Calculated properties

crystal & space group & method & average volume per atom [Å^3/atom] \\
\hline
monoclinic B$_{2}$BaBiKO$_{6}$ & #12 & r²SCAN+rVV10 & 14 \\